| crystal | theory | self-trapping energy [eV] | hopping barrier [eV] | optical depth [eV] | energy left once the hole has gone [eV] |
|---|---|---|---|---|---|
| h⁺ in Ga2O3 (corundum) at +3% and −3% strain | HSE with exact exchange tuned to Koopmans' condition for each design | 0.630 | 0.0973 | 2.21 | 0.000 |
| h⁺ in In2O3 (corundum) at −1.5% and 0% strain | HSE with exact exchange tuned to Koopmans' condition for each design | 0.372 | 0.153 | 1.54 | 0.000 |